Computed values

With hybrid DFT (HSE06), we obtain for Lu2MgGe2 [P4/mbm] a calculated electronic band gap of 0.0 eV.
With hybrid DFT (HSE06), we obtain for C7H7IO2 [P2_1] a calculated electronic band gap of 3.4 eV.
Calculations on Rb2Sc2NpTe6 [C2/m] with r²SCAN+rVV10 yield a calculated electronic band gap of 0.9 eV.
With hybrid DFT (HSE06), we obtain for Fe4Ti2O9 [P-1] a calculated electronic band gap of 1.5 eV.
With DFT (r2SCAN), we obtain for Pr2Co2SiC [Immm] (remark: 4f levels left out) a calculated electronic band gap of 0.0 eV.
With DFT (r2SCAN), we obtain for Ti3Ir2Pt [Cmmm] a calculated electronic band gap of 0.0 eV.
With hybrid DFT (HSE06), we obtain for Mn3Ga2Cr12Se24 [I-4m2] a calculated electronic band gap of 1.0 eV.
Calculations on Ba3Ag2Si2 [C2/m] with hybrid DFT (HSE06) yield a calculated electronic band gap of 0.0 eV.
With DFT (r2SCAN), we obtain for VMo11 [Immm] a calculated electronic band gap of 0.0 eV.
Calculations on Ag2Mg2AsO6 [C2/m] with hybrid DFT (HSE06) yield a calculated electronic band gap of 0.0 eV.
Calculations on TlBrF2 [C2/m] with hybrid DFT (HSE06) yield a calculated electronic band gap of 2.5 eV.
With hybrid DFT (HSE06), we obtain for Ca2RuO4 [Pbca] a calculated electronic band gap of 2.0 eV.